InAl3As4 [P-43m], Li on In's site, an ordered alloy by DFT-r2SCAN => distance from the Li atom to its nearest neighbour, As (charge -1) 2.46 Å, displacement of the Li atom from the lattice site (charge -1) 0.03 Å, distance from the Li atom to its nearest neighbour, As (charge -2) 2.46 Å, displacement of the Li atom from the lattice site (charge -2) 0.01 Å